{"compound": "first transition state in the aqueous cleavage of the Si-O bond of Si(OH)-O at a corner of the prism Si6O9, on the edge between its two triangles, whose other corners bear H (a cluster model of SiO2) by HF2⁻", "system": "3 further explicit waters, etchant at 1 mol/L, associative path; at this point: Si-F forms", "method": "ωB97M-V/SMD//B3LYP-D4", "Si-O Wiberg bond order (bond to the leaving group)": 0.67, "intrinsic atomic orbital charge on the central Si [e]": 1.91, "intrinsic atomic orbital charge on the leaving O [e]": -1.00, "Si-F Wiberg bond order (forming bond)": 0.22}
{"compound": "the first transition state in the aqueous cleavage of the Si-O bond of Si(OH)3-OH by HCl", "system": "3 further explicit waters, etchant at 1 mol/L, its parts already together, associative path; at this point: Si-Cl forms and 2 H transfers", "method": "ωB97M-V/SMD//B3LYP-D4", "Si-O Wiberg bond order (bond to the leaving group)": 0.52, "intrinsic atomic orbital charge on the central Si [e]": 1.86, "intrinsic atomic orbital charge on the leaving O [e]": -0.73, "Si-Cl Wiberg bond order (forming bond)": 0.30}
{"compound": "second transition state in the aqueous cleavage of the Si-O bond of Si(OH)3-OB(OH)2 (a cluster model of borosilicate glass) by OH⁻", "system": "3 further explicit waters, etchant at 1 mol/L, associative path; at this point: Si-O breaks", "method": "ωB97M-V/SMD//B3LYP-D4", "Si-O Wiberg bond order (bond to the leaving group)": 0.23, "intrinsic atomic orbital charge on the central Si [e]": 1.89, "intrinsic atomic orbital charge on the leaving O [e]": -0.88}
{"compound": "the first intermediate in the aqueous cleavage of the Si-O bond of Si(OSiH3)F2-OSiH3 (a cluster model of SiO2) by water (helped by NH4⁺)", "system": "3 further explicit waters, etchant at 1 mol/L, associative path; at this point: adduct", "method": "ωB97M-V/SMD//B3LYP-D4", "Si-O Wiberg bond order (bond to the leaving group)": 0.70, "intrinsic atomic orbital charge on the central Si [e]": 1.97, "intrinsic atomic orbital charge on the leaving O [e]": -1.02}
{"compound": "the second transition state in the aqueous cleavage of the Si-O bond of Si(OH)3-OSi(OH)3 (a cluster model of SiO2) by F⁻", "system": "no further explicit waters, etchant at 1 mol/L, associative path; at this point: Si-O breaks", "method": "ωB97M-V/SMD//B3LYP-D4", "Si-O Wiberg bond order (bond to the leaving group)": 0.17, "intrinsic atomic orbital charge on the central Si [e]": 1.96, "intrinsic atomic orbital charge on the leaving O [e]": -1.12}
{"compound": "first intermediate in the aqueous cleavage of the Si-O bond of Si(OCH3)2(CH2OC(O)(C(CH3)(=CH2)))-OCH3 by acid hydrolysis with H3O⁺", "system": "3 further explicit waters, etchant at 1 mol/L, associative path; at this point: adduct", "method": "ωB97M-V/SMD//B3LYP-D4", "Si-O Wiberg bond order (bond to the leaving group)": 0.74, "intrinsic atomic orbital charge on the central Si [e]": 1.74, "intrinsic atomic orbital charge on the leaving O [e]": -0.75}
{"compound": "intermediate in the aqueous cleavage of the Si-O bond of Si(OH)3-OH by HF2⁻", "system": "1 further explicit water, etchant at 1 mol/L, associative path; at this point: adduct", "method": "ωB97M-V/SMD//B3LYP-D4", "Si-O Wiberg bond order (bond to the leaving group)": 0.49, "intrinsic atomic orbital charge on the central Si [e]": 1.92, "intrinsic atomic orbital charge on the leaving O [e]": -0.82, "Si-F Wiberg bond order (new bond)": 0.48}
{"compound": "TS3 structure on the Si–O cleavage pathway of Si(OH)₂F-OSiH₃ (a molecular model of SiO₂) reacting with HF in water", "system": "no further explicit waters, etchant at 1 mol/L, associative path; at this point: Si-O breaks", "method": "ωB97M-V/SMD//B3LYP-D4", "remark": "the vibrations don't confirm a saddle", "Si-O Wiberg bond order (bond to the leaving group)": 0.16, "intrinsic atomic orbital charge on the central Si [e]": 2.03, "intrinsic atomic orbital charge on the leaving O [e]": -0.86}
{"compound": "the first transition state in the aqueous cleavage of the Si-O bond of SiF-O at a corner of the cage Si4O6, whose other corners bear H (a cluster model of SiO2) by HF with H3O⁺", "system": "3 further explicit waters, etchant at 1 mol/L, its parts already together, associative path; at this point: Si-F forms and H transfer", "method": "ωB97M-V/SMD//B3LYP-D4", "Si-O Wiberg bond order (bond to the leaving group)": 0.70, "intrinsic atomic orbital charge on the central Si [e]": 1.97, "intrinsic atomic orbital charge on the leaving O [e]": -1.01, "Si-F Wiberg bond order (forming bond)": 0.16}
{"compound": "third intermediate in the aqueous cleavage of the Si-O bond of Si(OH)3-OSi(OH)3 (a cluster model of SiO2) by acid hydrolysis with H3O⁺", "system": "4 further explicit waters, etchant at 1 mol/L, associative path; at this point: adduct", "method": "ωB97M-V/SMD//B3LYP-D4", "Si-O Wiberg bond order (bond to the leaving group)": 0.30, "intrinsic atomic orbital charge on the central Si [e]": 1.90, "intrinsic atomic orbital charge on the leaving O [e]": -0.86}
{"compound": "transition state 2 of the Si(OSiH₃)(OH)F-OSiH₃ + HF₂⁻ reaction in aqueous solution (Si–O scission, cluster model of SiO₂)", "system": "3 further explicit waters, etchant at 1 mol/L, associative path; at this point: Si-O breaks and H transfer", "method": "ωB97M-V/SMD//B3LYP-D4", "Si-O Wiberg bond order (bond to the leaving group)": 0.20, "intrinsic atomic orbital charge on the central Si [e]": 2.00, "intrinsic atomic orbital charge on the leaving O [e]": -0.89}
{"compound": "the second transition state in the aqueous cleavage of the Si-O bond of SiF3-OPO(OH)2 (a cluster model of phosphosilicate glass) by water (helped by H3PO4)", "system": "3 further explicit waters, etchant at 1 mol/L, associative path; at this point: H transfer", "method": "ωB97M-V/SMD//B3LYP-D4", "Si-O Wiberg bond order (bond to the leaving group)": 0.64, "intrinsic atomic orbital charge on the central Si [e]": 2.04, "intrinsic atomic orbital charge on the leaving O [e]": -0.98}